Computed values

| crystal | case | theory | remark | E(TS) − E(adsorbed reactants) [eV] | saddle-point energy relative to the separated-reactant asymptote [eV] | Ea,rev [eV] |
|---|---|---|---|---|---|---|
| (101) surface of α-cristobalite SiO2 with a single-silanol density of 4.9 nm⁻² | etch step (*CH2)(*O)2SiF + HCl(g) → (*CH2)(*O)SiClF + *OH (HCl breaking the Si-O back bond; CH2 in place of one of the site's O neighbours), 1.63 nm² cell | RPBE//r2SCAN+rVV10 | r2SCAN+rVV10 missed its lab check on barriers | 1.60 | 1.51 | 0.34 |
| (2×1)-reconstructed Si(100) surface with each dimer atom capped by a single F | etch step (*Si)2(*SiF)SiF + HF(g) → (*Si)2SiF2 + *SiHF (HF breaking the Si-Si dimer bond; doped with As; As in place of a subsurface Si, two bonds from the site), 1.18 nm² cell | r2SCAN+rVV10 | this method missed its lab check on barriers; a state is metallic, and so sensitive to the k-mesh; for very heavy doping, and the dopant's effect is uncertain by about 0.1 eV | 1.58 | 1.15 | 2.72 |